DFT results

Compound & Case & Functional & Remark & σ_peak (O K-edge absorption, 1st of 3 peaks) [Mb] & σ_abs at O K-edge peak 2 of 3 [Mb] & O K-edge absorption cross section at the 3rd of 3 peaks [Mb] \\
\hline
a-InGaZnO₄ & O atom (neighbours Ga at 1.89 Å (which has 4 O), Ga at 1.90 Å (5 O), In at 2.08 Å (6 O)), pristine structure from quench run 2, 1 eV line broadening, absolute energy scale set by the measured peak of ZnO & LAK with a full core hole on r2SCAN geometries & not checked against measurements; a learned potential made the glass & 1.20 & 0.55 & 0.84 \\